HSE06 predicts that L12 Pt3Ag (space group Pm-3m) (+2.4% biaxial strain in the (001) plane) (remark: without LO-TO splitting) has an ω_max(Γ) of 201 1/cm.
SevenNet-0 (machine-learned potential) gives Ba2SrO3 (space group Immm) (+1.5% uniaxial strain along [010]) an energy difference ΔE with respect to the unstrained lattice of 1.161 meV per atom and a longitudinal stress in uniaxial tension (+) or compression (−) of 1.180 GPa.
HISS gives cubic Cu1 Ru2 W1 (space group Fm-3m) a lowest zone-centre optic mode frequency (negative when imaginary) of 144.1 1/cm.
r2SCAN gives tetragonal Ga2 Se5 (space group I4/m) a static dielectric constant ε0 of 25.4.
PBEsol predicts that tetragonal Co2 Pd1 Pt1 (space group P4/mmm) has a magnetic moment of 1.12 Bohr magnetons per atom.
HSE06+D3(BJ) predicts that orthorhombic F6 N1 O2 V1 (space group Cmmm) has an incompressibility of 16 GPa.
r2SCAN predicts that rhombohedral Au1 F6 Sc1 (space group R-3) has a DOS within ~0.2 eV of EF of 1.092 states/eV per atom.
PBEsol gives CrNi5 (space group P4/mmm) a lowest zone-centre optic mode frequency (negative when imaginary) of 115.2 1/cm.
PBEsol predicts that t-HfO2 (-1.2% biaxial strain in the (001) plane) has an energy difference ΔE with respect to the unstrained lattice of 6.447 meV per atom and an average in-plane normal stress (+ tensile, − compressive) of -7.703 GPa.
r2SCAN-L gives orthorhombic Ni1 Ru2 Sc3 (space group Cmmm) (remark: doubtful: it includes the strain energy of another functional's geometry) a formation energy from the elements of -0.59 eV per atom.
HSE06 gives cubic Mn1 O1 Zr3 (space group Pm-3m) a DOS within ~0.2 eV of EF of 0.510 states/eV per atom, a spin polarisation of the electronic states near the Fermi level of -30.78 % and a maximum site-projected spin moment of 4.423 Bohr magnetons.
r2SCAN predicts that rhombohedral Al6 As1 B1 P6 (space group R3m) has a cell length a of 3.810 angstrom, a c-axis lattice parameter of 65.73 angstrom, a volumetric mass density of 2.613 g/cm^3 and a mean distance to the closest neighbouring atom of 2.294 angstrom.